Computed values

Within PBEsol, cubic Cu3Gd3Sb4 in No. 220 is found to have a maximum site-projected spin moment of 6.955 Bohr magnetons.
Rhenium substituting for germanium in thortveitite-type scandium digermanate in No. 12 (1/6 substitution) was studied in PBEsol (remark: doubtful: two programs disagree under PBEsol), where its maximum site-projected spin moment equals 0.486 Bohr magnetons.
Within rVV10, a sheet of Mn3PtS8 in R-3m (2 layers) is found to have a maximum site-projected spin moment of 2.882 Bohr magnetons.
the orthorhombic AlVF5 (001) surface in No. 71 (thickness t = 3.8 Å) was studied in HSE06, where its maximum site-projected spin moment equals 2.519 Bohr magnetons.
Molybdenum substituting for niobium in rhombohedral NbSc2LiO6 in No. 146 (1/4 substitution) was studied in PBEsol (remark: doubtful: differences from other cells or methods may come from unequal k-meshes, smearings or other settings), where its maximum site-projected spin moment equals 0.462 Bohr magnetons.
A neutral iodine-on-lithium antisite in rhombohedral Ni2LiIO6 in No. 146 (40-atom host supercell) was studied in mTASK, where its maximum site-projected spin moment equals 1.734 Bohr magnetons.
the tetragonal neptunium(IV) chloride (110) surface in No. 141 (thickness t = 11.6 Å) was studied in PBEsol, where its maximum site-projected spin moment equals 3.155 Bohr magnetons.
A neutral bromine-on-iridium antisite in monoclinic potassium hexabromoiridate in No. 12 (36-atom host supercell) was studied in HSE06, where its maximum site-projected spin moment equals 0.624 Bohr magnetons.
Within r2SCAN, the cubic MnKRbF6 (110) surface in No. 216 (thickness t = 5.9 Å) is found to have a maximum site-projected spin moment of 2.561 Bohr magnetons.
Within HSE03, a (10-10)-oriented film of Pt2CoO6 (about 13 Å thick, orientation given in the ordered crystal's axes, with sulfur in place of the outermost oxygen) is found to have a maximum site-projected spin moment of 3.088 Bohr magnetons.
Within r2SCAN, molybdenum substituting for vanadium in triclinic V2Bi4O11 in No. 2 (1/4 substitution) (remark: doubtful: differences from other cells or methods may come from unequal k-meshes, smearings or other settings) is found to have a maximum site-projected spin moment of 0.384 Bohr magnetons.
MgCd2CuO4 in Cmmm was studied in SOGGA, where its maximum site-projected spin moment equals 0.537 Bohr magnetons.
monoclinic ZnNi4O5 in No. 12 was studied in AK13 (remark: not the ground state), where its maximum site-projected spin moment equals 1.677 Bohr magnetons.
Within r2SCAN, monoclinic Al2VCl8 in No. 15 is found to have a maximum site-projected spin moment of 2.608 Bohr magnetons.
HCoOCl in P63mc was studied in r2SCAN, where its maximum site-projected spin moment equals 2.636 Bohr magnetons.
In the lab, Al3Np (Pm-3m) shows an ordered moment of 1.2 μB (AuCu3 type, for Np, neutron diffraction or Mössbauer). cubic Al3Np in No. 221 was studied in optPBE-vdW, where its maximum site-projected spin moment equals 3.794 Bohr magnetons.
FrCuCl3 in C2/c was studied in N12, where its maximum site-projected spin moment equals 0.465 Bohr magnetons.
tetragonal NiSc5Mg4 in No. 123 was studied in r2SCAN (remark: doubtful: a missing or small moment may come from starting with too little spin, or none), where its maximum site-projected spin moment equals 0.001 Bohr magnetons.
Within r2SCAN, Pt6Pd6S23Cl in Cm is found to have a maximum site-projected spin moment of 0.188 Bohr magnetons.
Within PBEsol, triclinic NiAgSO4F in No. 2 is found to have a maximum site-projected spin moment of 1.590 Bohr magnetons.
Within PBEsol, trigonal VCdCsCl6 in No. 149 is found to have a maximum site-projected spin moment of 1.767 Bohr magnetons.
tetragonal CeTeCl in No. 129 was studied in HISS, where its maximum site-projected spin moment equals 0.989 Bohr magnetons.
Within PBEsol, the inverse trirutile WCr2O6 (100) surface in No. 136 (thickness t = 9.1 Å) (remark: not the ground state) is found to have a maximum site-projected spin moment of 2.423 Bohr magnetons.
Experiment gives KMnCl3 (β, Pnma) an ordered moment of 3.78 μB (for Mn, spiral magnetic structure). Within r2SCAN, KMnCl3 in P4/mbm (remark: not the ground state) is found to have a maximum site-projected spin moment of 4.554 Bohr magnetons.
Within r2SCAN+SOC, BaCoF6 in R-3m is found to have a maximum site-projected spin moment of 3.457 Bohr magnetons and a maximum on-site orbital magnetic moment (absolute value) of 0.038 Bohr magnetons.
orthorhombic VMoW2Te8 in No. 25 was studied in HSE06, where its maximum site-projected spin moment equals 1.665 Bohr magnetons.
the monoclinic ErNaCl4 (001) surface in No. 13 (thickness t = 10.2 Å) was studied in PBEsol, where its maximum site-projected spin moment equals 2.835 Bohr magnetons.
the orthorhombic NiTeO4 (110) surface in No. 74 (thickness t = 8.5 Å) was studied in HSE06 (remark: not the ground state), where its maximum site-projected spin moment equals 1.022 Bohr magnetons.
Within PBEsol, the tetragonal Co2RhSc3 (101) surface in No. 123 (thickness t = 5.9 Å) is found to have a maximum site-projected spin moment of 0.544 Bohr magnetons.
Within r2SCAN, a neutral arsenic-site vacancy in tetragonal Zn4CsP2As in No. 123 (32-atom host supercell) is found to have a maximum site-projected spin moment of 0.035 Bohr magnetons.
Within SOGGA11, rhombohedral MnSrF6 in No. 166 is found to have a maximum site-projected spin moment of 2.669 Bohr magnetons.
Cr2InS4 in I41/amd was studied in HSE06, where its maximum site-projected spin moment equals 3.129 Bohr magnetons.